orthorhombic Cu2SiS2Te (Imm2), external pressure of 12 GPa by r2SCAN+D3(BJ)-ATM+SOC → volume 17.7 Å³/atom
Ba2OsBiO6 (R-3), at 6 GPa by WC (remark: not the ground state) → net moment 0.30 μB/atom
orthorhombic V3TiC4 (Cmmm) by HSE → calculated band gap 0.00 eV
tetragonal MgNi2In (P4/mmm) by r²SCAN → resistivity from phonons at 300 K (in the basal plane) 8.298 μΩ cm, resistivity from phonons at 300 K (along c) 6.772 μΩ cm, electron-phonon coupling constant λ 0.245, electrons' mean free path at 300 K 13.45 nm